{"compound": "(11-20)-oriented intermetallic PdAuAl4 surface", "space_group": "R-3m", "system": "8.5 Å thick layer", "method": "DFT-PBE", "average nearest-neighbor distance [Å]": 2.541, "z_max − z_min of the slab's atomic positions [Å]": 6.256, "minimum interatomic distance [Å]": 2.519}
{"compound": "CuGaSSe", "space_group": "P3m1", "system": "(11-20) surface, 5.8 Å film", "method": "DFT-PBEsol", "average nearest-neighbor distance [Å]": 2.311, "z_max − z_min of the slab's atomic positions [Å]": 4.597, "minimum interatomic distance [Å]": 2.264}
{"compound": "(001)-oriented FeB-type hafnium monosilicide surface", "space_group": "Pnma", "system": "10.5 Å thick layer", "method": "DFT-PBE", "average nearest-neighbor distance [Å]": 2.570, "z_max − z_min of the slab's atomic positions [Å]": 9.531, "minimum interatomic distance [Å]": 2.430}
{"compound": "Au", "system": "(110) film, about 9 Å thick, with Ni for the outermost Au", "method": "DFT-PBEsol", "average nearest-neighbor distance [Å]": 2.521}
{"compound": "(001)-oriented intermetallic Pd2Ni3 surface", "space_group": "Immm", "system": "19.9 Å thick layer", "method": "DFT-PBEsol", "average nearest-neighbor distance [Å]": 2.463, "z_max − z_min of the slab's atomic positions [Å]": 18.29, "minimum interatomic distance [Å]": 2.385}
{"compound": "Fe2Ni", "system": "(10-10) film, about 10 Å thick ({211} on the underlying cubic axes), with Al for the outermost Fe", "method": "DFT (LDA)", "average nearest-neighbor distance [Å]": 2.349, "thickness excluding van der Waals radii [Å]": 9.026, "shortest interatomic distance between a substituted site and the remainder of the film [Å]": 2.399}
{"compound": "(0001)-oriented intermetallic Mg3Au surface", "space_group": "P63/mmc", "system": "17.1 Å thick layer", "method": "DFT-PBE", "average nearest-neighbor distance [Å]": 2.767, "z_max − z_min of the slab's atomic positions [Å]": 15.56, "minimum interatomic distance [Å]": 2.718}
{"compound": "(11-20)-oriented CuPt-type Ga2AsSb surface", "system": "6.2 Å thick layer", "method": "DFT-PBEsol", "average nearest-neighbor distance [Å]": 2.497, "z_max − z_min of the slab's atomic positions [Å]": 4.870, "minimum interatomic distance [Å]": 2.428}
{"compound": "palladium nickel silicide PdNiSi2", "space_group": "P21/m", "system": "(010) facet, 5.1 Å thick layer", "method": "DFT (LDA)", "average nearest-neighbor distance [Å]": 2.245, "z_max − z_min of the slab's atomic positions [Å]": 3.297, "minimum interatomic distance [Å]": 2.180}
{"compound": "(010)-oriented intermetallic Lu3Pt2NiBi3 surface", "space_group": "Imm2", "system": "6.9 Å thick layer", "method": "DFT-PBEsol", "average nearest-neighbor distance [Å]": 2.729, "z_max − z_min of the slab's atomic positions [Å]": 4.922, "minimum interatomic distance [Å]": 2.646}
{"compound": "(010)-oriented Mo2AsP surface", "space_group": "Pmc21", "system": "12.8 Å thick layer", "method": "DFT-PBE", "average nearest-neighbor distance [Å]": 2.439, "z_max − z_min of the slab's atomic positions [Å]": 11.43, "minimum interatomic distance [Å]": 2.337}
{"compound": "(010)-oriented GaAl3PSb3 surface", "space_group": "Cm", "system": "10.6 Å thick layer", "method": "DFT-PBEsol", "average nearest-neighbor distance [Å]": 2.502, "z_max − z_min of the slab's atomic positions [Å]": 9.272, "minimum interatomic distance [Å]": 2.326}